Computed values

1. amorphous SiO$_{2}$ surface bearing 4.1 OH groups per nm², reaction O-H* + Ru(PhEt)(Et-chd) → O-Ru(PhEt)(Et-chd·H)* (Ru(PhEt)(Et-chd) = (1-ethyl-1,4-cyclohexadiene)(ethylbenzene)ruthenium), 1.45 nm² cell: ωB97M-V//r2SCAN+rVV10 (remark: r2SCAN+rVV10 missed its lab check on barriers; a higher saddle may lie on the way; a lower path may exist; an approximate top, which may be no true saddle; one patch of a glass that a learned potential made; the slab has a lower form) transition-state energy relative to the separated reactants -0.93 eV